Simulation summary

[rev-vdW-DF2] Ge2BiSc3Te8 (space group Pm), +1.5% uniaxial strain along [010]: volume = 30.2 Å³/atom